Simulation summary

We ran r2SCAN meta-GGA on YGa₃ (No. 221) and found that its cell volume per atom is 19.2 Å3/atom.
When MgCdSiS₄ (110) (No. 82) is calculated with r²SCAN+rVV10, the valence band maximum below the vacuum level is 6.94 eV.
When In₄GeTe₄ (No. 217) is calculated with r²SCAN+rVV10, the density is 5.32 g/cm3, the energy above the lowest-energy combination of other phases is 32 meV atom⁻¹ and the cohesive energy is 3.10 eV per atom.
When LiPtSc6I12 (R-3) is calculated with r²SCAN+rVV10, the shear modulus is 16 GPa and the Young's modulus E is 40 GPa.
We ran r²SCAN+rVV10 on Tl2Pd3Se4 (Fmmm) and found that its magnetic moment is 0.00 Bohr magnetons per atom.
We ran r2SCAN meta-GGA on ZnBeSe₂ (100) (No. 33) and found that its surface energy is 0.43 J m⁻².
We ran HSE06 hybrid DFT on ZnBe₂Te₃ (No. 36) and found that its calculated direct band gap is 3.03 eV.
When NaSc₂Zr₂C₃Cl₂ (No. 166) is calculated with r²SCAN+rVV10, the incompressibility is 112 GPa.